{"compound": "amorphous SiO2 of low density", "system": "reaction Si-O + HCl → Si-Cl + H-O of one molecule with one Si-O bond, at one 1.64 Å bond picked for a low product, with the attacked Si bonded to 4 O, and the leaving O to 2 Si at an angle of 134° to the bond", "method": "r²SCAN+rVV10", "remark": "the glass is a bond-switching model", "calculated gap of the cell at Γ (before the molecule comes) [eV]": 6.38, "calculated gap of the cell at Γ (with the molecule beside it, before it reacts) [eV]": 6.04, "calculated gap of the cell at Γ (at the transition state) [eV]": 5.44, "calculated gap of the cell at Γ (in the product) [eV]": 6.21}
{"compound": "amorphous In-Ga-Zn oxide (In:Ga:Zn = 2:3:1)", "system": "O atom (bonded to 2 In and 1 Ga; 3.91 Å from the defect) at an O vacancy holding two H (charge +2; as one H on metal and a hydroxyl; the missing O was bonded to 2 In and 2 Ga; nearest metals Ga at 1.9 Å, Ga at 2.4 Å, In at 2.5 Å, In at 3.0 Å and In at 3.4 Å)", "method": "DFT-r2SCAN", "remark": "such values missed their lab check; a learned potential made the glass", "quadrupole coupling C_Q of ¹⁷O [MHz]": 4.31, "field-gradient asymmetry η": 0.47}